DFT results

HSE gives N4H18Te2O10F6S2 (space group P1, no. 1) a calculated min. direct gap of 6.14 eV, a bandgap calculated with spin–orbit coupling (SOC) of 6.03 eV and a calculated minimum direct band gap with spin-orbit coupling of 6.03 eV.
HSE predicts that Na3TlO2 (space group Pnma) has a calculated min. direct gap of 3.08 eV, a bandgap calculated with spin–orbit coupling (SOC) of 2.68 eV and a calculated minimum direct band gap with spin-orbit coupling of 3.02 eV.
HSE gives Pb2Cl3F (space group C2/m, no. 12) a calculated min. direct gap of 4.21 eV, a bandgap calculated with spin–orbit coupling (SOC) of 3.74 eV and a calculated minimum direct band gap with spin-orbit coupling of 3.87 eV.
HSE gives GdTeCl (space group P4/nmm, no. 129) a calculated min. direct gap of 1.13 eV and a bandgap calculated with spin–orbit coupling (SOC) of 0.87 eV.
HSE predicts that Br3AsF6 (space group P-1, no. 2) has a calculated min. direct gap of 3.10 eV and a bandgap calculated with spin–orbit coupling (SOC) of 3.03 eV.
HSE predicts that ordered Cs0.5Rb1.5KBi (space group P3m1, no. 156) has a calculated min. direct gap of 0.49 eV and a bandgap calculated with spin–orbit coupling (SOC) of 0.00 eV.
HSE gives GaTl3K2Br6 (space group C2/m, no. 12) a calculated min. direct gap of 3.12 eV, a bandgap calculated with spin–orbit coupling (SOC) of 2.96 eV and a calculated minimum direct band gap with spin-orbit coupling of 2.97 eV.
HSE gives GaAuCd2Te4 (space group I-42m, no. 121) a calculated min. direct gap of 0.88 eV, a bandgap calculated with spin–orbit coupling (SOC) of 0.65 eV and a calculated minimum direct band gap with spin-orbit coupling of 0.65 eV.
HSE gives RbBaGaF6 (space group P-31c) a calculated min. direct gap of 8.11 eV and a bandgap calculated with spin–orbit coupling (SOC) of 8.10 eV.
HSE gives La3YZr4O14 (space group R-3m) a calculated min. direct gap of 5.31 eV and a bandgap calculated with spin–orbit coupling (SOC) of 5.26 eV.
r²SCAN gives PaLi4Se4 (space group C2/m, no. 12) a calculated min. direct gap of 0.89 eV and a bandgap calculated with spin–orbit coupling (SOC) of 0.75 eV.
r²SCAN gives HfP4S12 (space group I41/a, no. 88) a calculated min. direct gap of 2.19 eV and a bandgap calculated with spin–orbit coupling (SOC) of 2.16 eV.
r2SCAN+rVV10 gives C46H26Cl6 (space group P-1) a calculated min. direct gap of 0.25 eV.
HSE predicts that C16H12CuN8 (space group C2/c, no. 15) has a calculated min. direct gap of 3.94 eV.
HSE gives GaMnCoSe4 (space group P4122, no. 91) a calculated min. direct gap of 0.26 eV.
HSE predicts that NaTl3(SeO4)2 (space group P-3m1) has a calculated min. direct gap of 4.57 eV, a bandgap calculated with spin–orbit coupling (SOC) of 4.38 eV and a calculated minimum direct band gap with spin-orbit coupling of 4.41 eV.